Simulation summary

InGaZnO4 quenched into the amorphous state at 3 K ps⁻¹, O atom (bonded to 2 In and 1 Ga; to 2 In and 2 Ga without the defect; 3.84 Å from the defect) at interstitial H (charge -1; as a hydroxyl; nearest metals Ga at 2.4 Å, Ga at 2.4 Å, Zn at 2.5 Å, In at 3.1 Å and In at 3.2 Å); LAK on r²SCAN geometries (remark: such values missed their lab check; a learned potential made the glass; metals trap two of the electrons, and in HSE06 such forms are almost never as stable as charge +1; includes a lasting rearrangement of the glass); quadrupole coupling C_Q of ¹⁷O -4.27 MHz